DFT results

Q: What does GAM give for In2SnS in No. 122 (biaxial ε_∥ = +3%, (001) plane)?
A: The strain energy per atom is 7.191 meV atom⁻¹ and the mean in-plane stress (negative in compression) is 1.090 GPa.

Task: estimate the LDA result for LaMg2Si2 in P-3m1.
Answer: theoretical energy band gap 0.00 eV

Task: estimate the HSE06+D3(BJ) result for In2Ga2STe3 in No. 156 (remark: doubtful: it includes the strain energy of another functional's geometry).
Answer: ΔH_f -0.43 eV/atom

Task: estimate the HSEsol result for Co3Pd in No. 187 (FM ordering).
Answer: theoretical energy band gap 0.00 eV